Crystal & Symmetry & Case & Functional & Remark & Result \\
\hline
BaSrPd2Zn2 & P-3m1 & neutral Pd vacancy, 24-atom cell & MS-PBEl & - & N(E) within ~0.4 eV of E$_{F}$ 0.445 states/eV per atom \\
PtCu$_{3}$Al$_{4}$ & Im$\bar{3}$m & - & rVV10 & - & N(E) within ~0.4 eV of E$_{F}$ 0.247 states/eV per atom \\
Sr$_{4}$Pd$_{5}$Zn$_{3}$ & P$\bar{6}$m2 & point defect Cu$_{Pd}$ (site 2 of 4), 1 in 15 & MS1 & - & N(E) within ~0.4 eV of E$_{F}$ 0.405 states/eV per atom \\
TiGa$_{6}$ & P6$_{3}$/mmc & - & LDA & - & N(E) within ~0.4 eV of E$_{F}$ 0.410 states/eV per atom \\
Ba2FeWO6 & Fm-3m & Ag substituting for Fe, 1 in 4 & r²SCAN & - & N(E) within ~0.4 eV of E$_{F}$ 0.196 states/eV per atom; spin polarisation in the vicinity of the Fermi level -83.99 %; net μ$_{spin}$ per cell 12.98 Bohr magnetons; maximum site-projected spin moment 3.852 Bohr magnetons \\
La$_{2}$Pt$_{3}$GaSi$_{4}$ & P$\bar{4}$m2 & point defect v$_{Si}^{0}$ (site 2 of 3), 30-atom cell & BEEF-vdW & - & N(E) within ~0.4 eV of E$_{F}$ 0.404 states/eV per atom \\
NiAu$_{6}$Cu$_{5}$ & Immm & - & GGA-PBEsol & - & N(E) within ~0.4 eV of E$_{F}$ 0.402 states/eV per atom; G$_{H}$ 38.55 GPa; VRH-averaged elastic modulus E 107.8 GPa; ν$_{VRH}$ 0.398; longitudinal wave speed c$_{L}$ in a polycrystal 3.853 km s⁻¹; transverse acoustic velocity v$_{T}$ in polycrystalline form 1.588 km s⁻¹ \\
Ag2CuSnSe4 & I-4, No. 82 & Fe-for-Cu substitution, 1 in 4 & GGA-PBEsol & - & N(E) within ~0.4 eV of E$_{F}$ 0.454 states/eV per atom; spin polarisation in the vicinity of the Fermi level 0.30 %; net μ$_{spin}$ per cell 3.897 Bohr magnetons; maximum site-projected spin moment 3.096 Bohr magnetons \\
inverse spinel NiCo$_{2}$O$_{4}$ & Imma & point defect Ni$_{Co}^{0}$ (6-fold site), 28-atom cell & r²SCAN & doubtful & N(E) within ~0.4 eV of E$_{F}$ 0.418 states/eV per atom; spin polarisation in the vicinity of the Fermi level 11.98 %; net μ$_{spin}$ per cell 16 Bohr magnetons; maximum site-projected spin moment 2.481 Bohr magnetons \\
Y2RuAgC & P4/mmm & B substituting for C, 1 in 6 & r²SCAN & - & N(E) within ~0.4 eV of E$_{F}$ 0.487 states/eV per atom \\
Sr$_{3}$Au$_{3}$Al$_{2}$ & P2$_{1}$/m & - & MS-PBEl & - & N(E) within ~0.4 eV of E$_{F}$ 0.576 states/eV per atom \\
Y$_{6}$Zn$_{5}$Sn & C2/m & point defect Ni$_{Zn}$ (site 2 of 3), 1 in 10 & optB86b-vdW & - & N(E) within ~0.4 eV of E$_{F}$ 0.775 states/eV per atom \\